freestanding (111)-oriented monoclinic ZrO2 (P21/c) thin film with a thickness of 6 cation layers, bare slab, 1 Sr_Zr + 1 V_O per 49 Å² cell, Sr in the topmost cation layer by PBEsol on r2SCAN+rVV10 geometries (remark: not checked against measurements) => dopant formation energy with rock-salt SrO as source and monoclinic ZrO2 as sink -0.584 eV per Sr, Δ(E_vac,near − E_vac,far) on doping (faces near to and far from the dopants) -0.35 eV